| Crystal | Space group | System | Method | Remark | Result |
|---|---|---|---|---|---|
| Hg₄S₃Se | #156 | antimony-on-selenium substitution (site 2 of 2), 1 out of 6 | r²SCAN | doubtful: the moment doesn't fit the electron count, so bands are partly filled on this k-mesh | total spin moment m_s of the cell 0.757 μB; largest on-site spin moment 0.150 μB |
| Ta₂O₅ | #65 | rhodium-on-tantalum substitution, 1 out of 12 | PBEsol+SOC | - | total spin moment m_s of the cell 1.986 μB; largest on-site spin moment 0.818 μB; largest magnitude of the atomic orbital moment μ_L 0.010 μB |
| In5NAs4 | Imm2 | Fe substituting for In (next to 2 N), 1 in 15 | HSE06 | - | total spin moment m_s of the cell 4.97 μB; largest on-site spin moment 3.793 μB |
| RbK₂TeH | #123 | bromine-on-tellurium substitution, 1 out of 8 | GGA-PBEsol | - | total spin moment m_s of the cell 1 μB; largest on-site spin moment 0.027 μB |
| Cd₆Hg₂PS₇ | #35 | pair in the middle configuration | LC-ωPBE | doubtful | total spin moment m_s of the cell 2 μB |
| MgGaSnN₃ | #9 | neutral magnesium on the tin site, 36-atom host supercell | r²SCAN+rVV10 | doubtful: the moment doesn't fit the electron count, so bands are partly filled on this k-mesh | total spin moment m_s of the cell 1.888 μB; largest on-site spin moment 0.581 μB |
| ilmenite-type ZnGeO3 | R-3 | Ag substituting for Ge, 1 in 8 | GGA-PBEsol | - | total spin moment m_s of the cell 1 μB; largest on-site spin moment 0.344 μB |
| MgMnAu₁₄ | #123 | neutral magnesium on the gold site (site 2 of 5), 32-atom host supercell | HSE06 | - | total spin moment m_s of the cell 9.322 μB; largest on-site spin moment 4.608 μB |
| Cu₂GaAlS₄ | #121 | chlorine-on-sulfur substitution, 1 out of 16 | TASK | doubtful | total spin moment m_s of the cell 0.111 μB; largest on-site spin moment 0.037 μB |
| BaAl₂O₄ | #40 | neutral barium monovacancy, 42-atom host supercell | mBEEF | - | total spin moment m_s of the cell 2 μB; largest on-site spin moment 0.304 μB |
| KCr₃S₅ | #12 | manganese-on-chromium substitution (site 1 of 4), 1 out of 12 | SCAN+rVV10 | not the ground state | total spin moment m_s of the cell 37 μB; largest on-site spin moment 3.865 μB |
| CsAcS₂ | #166 | arsenic-on-sulfur substitution, 1 out of 14 | r²SCAN+D3(BJ) | - | total spin moment m_s of the cell 1 μB; largest on-site spin moment 0.626 μB |
| PtN2 | Pa-3 | W substituting for Pt, 1 in 8 | GGA-PBEsol | - | total spin moment m_s of the cell 2 μB; largest on-site spin moment 1.300 μB |
| RhClI₂ | - | tellurium-on-iodine substitution in a sheet, 1 out of 16 | r²SCAN | - | total spin moment m_s of the cell 1 μB; largest on-site spin moment 0.394 μB |
| CuBiHfS₄ | #74 | tantalum-on-hafnium substitution, 1 out of 4 | HSE06 | doubtful | total spin moment m_s of the cell 0.249 μB; largest on-site spin moment 0.135 μB |
| 3R beta-CuCNS | - | aluminum-on-carbon substitution, 1 out of 13 | GGA-PBEsol | - | total spin moment m_s of the cell 1 μB; largest on-site spin moment 0.390 μB |
| alpha-BiSeO₃Cl | - | neutral selenium monovacancy, 24-atom host supercell | GGA-PBEsol | - | total spin moment m_s of the cell 2 μB; largest on-site spin moment 0.664 μB |
| SrPb3Ti4O12 | Amm2 | Sb substituting for Pb (site 1 of 3), 1 in 6 | PBEsol+U | doubtful: the moment doesn't fit the electron count, so bands are partly filled on this k-mesh | total spin moment m_s of the cell 0.779 μB; largest on-site spin moment 0.227 μB |
| antiferrodistortive SrTiO₃ | - | bromine-on-oxygen substitution (6-fold site), 1 out of 24 | r²SCAN+D3(BJ) | doubtful | total spin moment m_s of the cell 0.262 μB; largest on-site spin moment 0.035 μB |
| Ca₄ZnSn₂ | #166 | arsenic-on-tin substitution, 1 out of 8 | GGA-PBEsol | doubtful: two programs disagree under PBEsol | total spin moment m_s of the cell 0.998 μB |
| Cs₂KInCl₆ | #225 | cadmium-on-indium substitution, 1 out of 4 | r²SCAN | - | total spin moment m_s of the cell 0.996 μB; largest on-site spin moment 0.125 μB |
| CrGaF₄ | #15 | silicon-on-gallium substitution, 1 out of 6 | r²SCAN+rVV10 | - | total spin moment m_s of the cell 19 μB; largest on-site spin moment 3.227 μB |
| Ga2SnI6 | R3 | In substituting for Sn, 1 in 4 | r²SCAN+rVV10 | - | total spin moment m_s of the cell 1 μB; largest on-site spin moment 0.332 μB |
| beta-Li₃TaO₄ | - | germanium-on-tantalum substitution, 1 out of 4 | r²SCAN | - | total spin moment m_s of the cell 1 μB; largest on-site spin moment 0.450 μB |
| Zn₄SSeTe₂ | #82 | antimony-on-selenium substitution, 1 out of 4 | HSE06 | doubtful | total spin moment m_s of the cell 1 μB |
| fergusonite LaNbO4 | C2/c | Ir substituting for Nb, 1 in 4 | r²SCAN | - | total spin moment m_s of the cell 2 μB |
| Cd₂Zn₃Te₅ | #8 | gallium-on-cadmium substitution (site 2 of 2), 1 out of 6 | GGA-PBEsol | doubtful: the moment doesn't fit the electron count, so bands are partly filled on this k-mesh | total spin moment m_s of the cell 0.760 μB; largest on-site spin moment 0.161 μB |
| MgCd3Te4 | P-43m | Bi substituting for Te, 1 in 16 | GGA-PBEsol | doubtful: the moment doesn't fit the electron count, so bands are partly filled on this k-mesh | total spin moment m_s of the cell 0.538 μB; largest on-site spin moment 0.095 μB |
| α-SrSiO₃ | - | sodium-on-strontium substitution (site 2 of 2), 1 out of 6 | GGA-PBEsol | - | total spin moment m_s of the cell 1 μB; largest on-site spin moment 0.088 μB |
| H₂MnPCO₆ | #12 | cadmium-on-manganese substitution, 1 out of 4 | r²SCAN | - | total spin moment m_s of the cell 15 μB; largest on-site spin moment 4.438 μB |
| K2NiF4-type Ca₂SiO₄ | #139 | molybdenum-on-silicon substitution, 1 out of 5 | r²SCAN | - | total spin moment m_s of the cell 2 μB; largest on-site spin moment 1.167 μB |
| Ba2UCoO6 | Fm-3m | W substituting for U, 1 in 4 | GGA-PBEsol | - | total spin moment m_s of the cell 12 μB; largest on-site spin moment 2.416 μB |